Sr2CaAg3(11-20) slab in P-3m1, film 8.0 angstroms in thickness by r²SCAN+D3(BJ) => E_vac − EF 2.6 eV
Mg4ScZn5 in P4/mmm, (101) surface, 12.8 Å film by r2SCAN => E_vac − EF 3.9 eV
Pd7Ag6(10-11) slab in R-3m, film 13.3 angstroms in thickness by r2SCAN => E_vac − EF 4.5 eV
Ba2Pb(0 0 1) slab in Pnma, film 10.6 angstroms in thickness by HSE06 => E_vac − EF 2.3 eV
ZrPtIn(1 1 0) slab in F-43m, film 6.7 angstroms in thickness by r2SCAN => E_vac − EF 3.9 eV
Ta3Ru(1 1 0) slab in Fm-3m, film 9.0 angstroms in thickness by r²SCAN+SOC => E_vac − EF 4.6 eV
TaAu5, (10-10) film, film thickness ca. 13 Å, Miller–Bravais indices {11-20} in the underlying hexagonal lattice by PBEsol => E_vac − EF 5.3 eV
InSb2Se, neutral In vacancy in a sheet, simulation box of 36 atoms by TM (remark: doubtful) => E_vac − EF 5.2 eV
CoPS in Pmn21, (010) surface, 4.4 Å film by PBEsol => E_vac − EF 5.2 eV
NiAu4(1 1 0) slab in I4/m, film 13.4 angstroms in thickness by AM05 => E_vac − EF 4.9 eV
YPdNiIn(1 1 0) slab in F-43m, film 7.0 angstroms in thickness by HSE06 => E_vac − EF 3.6 eV
La2Cu3Si(10-10) slab in P6_3/mmc, film 4.8 angstroms in thickness by HSE06 => E_vac − EF 2.4 eV